Computed values

surface-bound (CH3)3CN on the (111) facet of molybdenum, 1.2 nm² cell / r2SCAN+rVV10//rev-vdW-DF2 (remark: not checked against measurements) / adlayer energy of formation normalized per adsorbate, 0.8 adsorbates per nm², reference gases CH4, NH3 and H2: 1.61 eV / adlayer energy of formation normalized per adsorbate, 1.7 adsorbates per nm², reference gases CH4, NH3 and H2: 1.71 eV / adlayer energy of formation normalized per adsorbate, 2.5 adsorbates per nm², reference gases CH4, NH3 and H2: 1.67 eV / adlayer energy of formation normalized per adsorbate, 3.3 adsorbates per nm², reference gases CH4, NH3 and H2: 1.77 eV / adlayer energy of formation normalized per adsorbate, 4.2 adsorbates per nm², reference gases CH4, NH3 and H2: 2.16 eV
the gas-phase ion-pair formation e⁻ + GeH(NH2) → GeH⁺ + NH2⁻ + e⁻ / r2SCAN-D4//ωB97X-D3(BJ) (remark: not checked against measurements) / Eth (thermochemical, 0 K): 11.12 eV
gaseous CuCp(PF3), name: (cyclopentadienyl)(trifluorophosphine)copper / B2GP-PLYP-D3(BJ)//ωB97X-D3(BJ) (remark: not checked against measurements) / vertical IP: 8.26 eV / adiabatic ionization energy (AIE): 8.02 eV / adiabatic EA: 0.08 eV / anion VDE: 2.93 eV
one N2 molecule on free-standing graphene with a six-atom hole (one ring) whose 6 rim atoms are replaced by O / r2SCAN+rVV10 / zero-point energy correction at the permeation transition state relative to the free gas: 0.042 eV